Calculated properties

| compound | symmetry | case | theory | result |
|---|---|---|---|---|
| VGaO4 | Cmcm, no. 63 | +1.5% strain applied along the [100] axis | DFT-HSE06 | a-axis lattice constant 5.652 Å; b-axis length 8.173 Å; lattice parameter c 6.037 Å; ρ 4.398 g/cm3; mean nearest-neighbour distance 1.743 Å; min. O–1NN distance 1.640 Å |
| SnSc2CdO6 | R3, no. 146 | -1% strain applied along the [0001] axis | DFT-r2SCAN | a-axis lattice constant 5.448 Å; lattice parameter c 14.41 Å; ρ 5.607 g/cm3; mean nearest-neighbour distance 2.073 Å; min. Sc–1NN distance 2.057 Å; longest Sc bond length in the first coordination shell 2.211 Å |